Computed values

ferroelectric orthorhombic HfO2, Sc dopant on a Hf site (Sc_Hf), charge +1, spin 1, about C1 symmetry, nucleus: O with 1 Sc at 2.15 Å and 2 Hf at 2.23 to 2.25 Å, with the most spin, mean of 2 alike | DD-PBE0 on HSE06 geometries (remark: a lower, rearranged state exists; the electron may be partly the host's own) | isotropic hyperfine parameter a for ¹⁷O: -21.9 MHz | uniaxial hyperfine constant b of the oxygen-17 nucleus (A∥ = a + 2b): -59.3 MHz | e²qQ/h for ¹⁷O: -13.4 MHz | integrated spin magnetization in the atom's Voronoi volume: 0.791 electrons
baddeleyite (ZrO2), defect pair of a Cl dopant on an O site and a Ga dopant on a Zr site (Cl_O–Ga_Zr), charge +1, spin 1/2, on the O site with 3 Zr at a mean 2.09 Å, about C1 symmetry, nucleus: O with 3 Zr at 2.10 to 2.18 Å and 1 O at 2.26 Å, 2.26 Å from the atom with the most spin | HSE06 (remark: this charge is never the stable one) | isotropic hyperfine parameter a for ¹⁷O: -51.5 MHz | uniaxial hyperfine constant b of the oxygen-17 nucleus (A∥ = a + 2b): -50.5 MHz | e²qQ/h for ¹⁷O: -4.50 MHz | quadrupole asymmetry parameter: 0.26 | integrated spin magnetization in the atom's Voronoi volume: 0.308 electrons | s-projected spin magnetization within the atom's PAW sphere: 0.008 electrons